DFT results

r2SCAN predicts that a Re-on-Sr substitution in strontium tin oxide (space group Imma, #74) (1-in-8 replacement) has a lattice constant a of 5.745 Å, a lattice constant b of 8.065 Å, a lattice constant c of 5.849 Å, a mean distance from the doped site to its 5 nearest neighbours of 2.137 Å and a change in volume per atom of 2.171 %. r2SCAN+rVV10 predicts that an Al-on-Ge substitution in GeSb4S7 (space group P-3m1, #164) (1-in-4 replacement) has a lattice constant a of 3.900 Å, a lattice constant c of 21.41 Å, a mean distance from the doped site to its 6 nearest neighbours of 2.476 Å and a change in volume per atom of 0.097 %. r2SCAN+rVV10 predicts that RhTe6I3 (space group R-3c, #167) has a lattice constant a of 15.48 Å and a lattice constant c of 9.999 Å. r2SCAN predicts that As substituting for Se in MgBeSe2 (space group I-42d) (1 in 16) has a lattice constant a of 5.644 Å, a lattice constant c of 10.74 Å, a mean distance from the doped site to its 2 nearest neighbours of 2.235 Å and a change in volume per atom of 0.331 %.